Within r²SCAN + a Boltzmann size-effect model, Ga (Cmcm, no. 63) (single-crystalline, (101) top surface, I ∥ [10-1], specularity parameter p = 0 at all surfaces) (remark: the lattice has imaginary phonons at 295 K in one or more functionals) is found to have a thin-film resistivity at 295 K (5 nm thick) of 17.5 μΩ cm, a thin-film resistivity at 295 K (10 nm thick) of 13.4 μΩ cm and a thin-film resistivity at 295 K (20 nm thick) of 11.3 μΩ cm.

The point defect Be(C) in 4H-SiC (P6_3mc, no. 186) (k-type C site, M = 0 μB (q = +2), M = 1 μB (q = +1), metastable structure at q = +1) was studied in HISS + one-dimensional multiphonon theory with HSE06 coupling (remark: it has rearranged away from the named sites; one charge is never the lowest (negative U); such values missed their lab check badly, and real capture can be far faster), where its direct multiphonon capture cross-section at 300 K (hole capture at charge +1) equals 4.5e-23 cm².

Within r²SCAN molecular dynamics, one impact of a neutral 6.8 eV Xe atom on adsorbate-free Pt(111) (θ_i = 30° from the normal, impact parameters b_1 = 1.27 Å and b_2 = 1.59 Å (both top-layer Pt), T_s = 0 K, depth = 0 at the topmost host atom, negative above) (remark: one trajectory, not a mean) is found to have a gain in potential energy (at 378.9 fs) of 1.10 eV.

Within HSE06 ΔSCF on r²SCAN geometries, non-crystalline In–Ga–Zn oxide with [In]:[Ga]:[Zn] = 3:1:2 (pristine structure from quench run 6) (remark: such values missed their lab check; a learned potential made the glass) is found to have a change in the mean binding-energy difference O 1s less In 3d (relative to crystalline In2O3) of -0.08 eV, a change in the mean binding-energy difference O 1s less Ga 2p (relative to crystalline β-Ga2O3) of -0.36 eV and a change in the mean binding-energy difference O 1s less Zn 2p (relative to crystalline ZnO) of -0.35 eV.